[DFT (r2SCAN)] tetragonal Mg2PdBi in #123: Pd 4d contribution to N(EF) in states per eV per Pd atom = 0.14, Bi 6s contribution to N(EF) in states per eV per Bi atom = 0.030, Bi 6p contribution to N(EF) in states per eV per Bi atom = 0.38
[DFT (r2SCAN)] tetragonal Ta3VFe2 in #123: Ta 5d contribution to N(EF) in states per eV per Ta atom = 0.45, V 3d contribution to N(EF) in states per eV per V atom = 0.66, Fe 3d contribution to N(EF) in states per eV per Fe atom = 0.44
[r2SCAN+rVV10] tetragonal Y5HgSe4 in #87: Y 4d contribution to N(EF) in states per eV per Y atom = 0.46, Hg 5d contribution to N(EF) in states per eV per Hg atom = 0.022, Se 4p contribution to N(EF) in states per eV per Se atom = 0.067
[r2SCAN+rVV10] orthorhombic Sr3Bi2O in #63: Sr 4d contribution to N(EF) in states per eV per Sr atom = 0.052, Bi 6s contribution to N(EF) in states per eV per Bi atom = 0.014, Bi 6p contribution to N(EF) in states per eV per Bi atom = 0.32, O 2p contribution to N(EF) in states per eV per O atom = 0.005
[DFT (r2SCAN)] LaRh3Sb in Imma: La 5d contribution to N(EF) in states per eV per La atom = 0.19, La 4f contribution to N(EF) in states per eV per La atom = 0.035, Rh 4d contribution to N(EF) in states per eV per Rh atom = 0.54, Sb 5s contribution to N(EF) in states per eV per Sb atom = 0.022, Sb 5p contribution to N(EF) in states per eV per Sb atom = 0.22
[DFT (r2SCAN)] hexagonal CaRh4Ga6 in #187: Ca 3d contribution to N(EF) in states per eV per Ca atom = 0.26, Rh 4d contribution to N(EF) in states per eV per Rh atom = 0.36, Ga 4s contribution to N(EF) in states per eV per Ga atom = 0.035, Ga 4p contribution to N(EF) in states per eV per Ga atom = 0.25
[DFT (r2SCAN)] monoclinic YNiZn11 in #12: Y 4d contribution to N(EF) in states per eV per Y atom = 1.08, Ni 3d contribution to N(EF) in states per eV per Ni atom = 0.80, Zn 3d contribution to N(EF) in states per eV per Zn atom = 0.009
[DFT (r2SCAN)] monoclinic Hf2TiNiPd3As4 in #6: Hf 5d contribution to N(EF) in states per eV per Hf atom = 0.17, Ti 3d contribution to N(EF) in states per eV per Ti atom = 0.39, Ni 3d contribution to N(EF) in states per eV per Ni atom = 0.18, Pd 4d contribution to N(EF) in states per eV per Pd atom = 0.070, As 4s contribution to N(EF) in states per eV per As atom = 0.005, As 4p contribution to N(EF) in states per eV per As atom = 0.069
[DFT (r2SCAN)] orthorhombic LiAcNp2N4 in #63: Ac 6d contribution to N(EF) in states per eV per Ac atom = 0.052, Ac 5f contribution to N(EF) in states per eV per Ac atom = 0.010, Np 6d contribution to N(EF) in states per eV per Np atom = 0.036, Np 5f contribution to N(EF) in states per eV per Np atom = 0.25, N 2p contribution to N(EF) in states per eV per N atom = 0.037
[DFT (r2SCAN)] orthorhombic Ca5Mg2Al in #55: Ca 3d contribution to N(EF) in states per eV per Ca atom = 0.65, Al 3p contribution to N(EF) in states per eV per Al atom = 0.67
[r2SCAN+rVV10] hexagonal Ni2PTe2 in #194: Ni 3d contribution to N(EF) in states per eV per Ni atom = 0.45, P 3p contribution to N(EF) in states per eV per P atom = 0.21, Te 5s contribution to N(EF) in states per eV per Te atom = 0.013, Te 5p contribution to N(EF) in states per eV per Te atom = 0.58
[DFT (r2SCAN)] Mg2MnNbN4 in P2/m: Mn 3d contribution to N(EF) in states per eV per Mn atom = 0.47, Nb 4d contribution to N(EF) in states per eV per Nb atom = 0.43, N 2p contribution to N(EF) in states per eV per N atom = 0.12